Simulation summary

Calculations on the gas-phase reaction Hf(MeCp)2Me(OMe) + HF → Hf(MeCp)2F(OMe) + CH4 with ωB97M(2)//PBE0-D3(BJ) (remark: not checked against measurements; the barrier from the reactants' complex may be much higher) yield an activation enthalpy at 298 K (one step, from separated reactants) of 8.6 kJ/mol. With r2SCAN-D4//PBE0-D3(BJ), we obtain for the gas-phase reaction RuCp(allyl)(CO) + H2 → RuCpH(CO) + propene (remark: not checked against measurements; oxidative addition wasn't searched) an activation enthalpy at 298 K (one step, from separated reactants) of 170.7 kJ/mol. With r2SCAN-D4//ωB97X-D3(BJ), we obtain for the gas-phase reaction WF6 + Si(CH3)(OSiH3)3 → W(CH3)F5 + SiF(OSiH3)3 (second reactant: a molecular model of a methyl; surface modeled: a low-k organosilicate) (remark: not checked against measurements) an activation enthalpy at 298 K (from separated reactants, singlet path) of 208.6 kJ/mol. With r2SCAN-D4//PBE0-D3(BJ), we obtain for the gas-phase reaction Hf(nPr)(OMe)3 → HfH(OMe)3 + propene (remark: not checked against measurements) an activation enthalpy at 298 K (one step) of 129.0 kJ/mol.